crystal & symmetry & method & remark & average ε∞ & n_avg (long-wavelength limit, mean over directions) \\
\hline
Ga3B3As5N & P31m & PBEsol & doubtful & 11.22 & 3.350 \\
K2TlLi3I3Br3 & Cm & PBEsol & - & 3.916 & 1.979 \\